DFT results

a-Si3N4 with an areal density of 4.3 per nm² for NH2 and 4.3 per nm² for NH, (cyclopentadienyl)tris(dimethylamido)hafnium adsorbed on a full inhibitor layer of pivalic acid (bound by tBuCOOH + NH2* → C5H9O2* + NH3; 3.4 per nm²), 1.16 nm² supercell, gas pressure 10 Pa | transition-state theory on rev-vdW-DF2//r2SCAN+rVV10 (remark: not checked against measurements; one patch of a glass that a learned potential made; the slab has a lower form; with estimated vibrations) | log₁₀ of the equilibrium fractional surface coverage of the undissociated molecule at 250 °C, reactions excluded -9.7
amorphous SiO2 with 4.1 OH per nm², dicarbonyl(cyclopentadienyl)(ethyl)ruthenium adsorbed on a full inhibitor layer of (dimethylamino)trimethylsilane (bound by SiMe3(NMe2) + H* → SiC3H9* + C2H7N; 2.8 per nm²), less one molecule per cell,, 1.45 nm² cell, gas at 10 Pa | transition-state theory on rev-vdW-DF2//r2SCAN+rVV10 (remark: not checked against measurements; one patch of a glass that a learned potential made; the slab has a lower form; with estimated vibrations) | log₁₀ of the equilibrium fractional surface coverage of the undissociated molecule at 250 °C, reactions excluded -8.4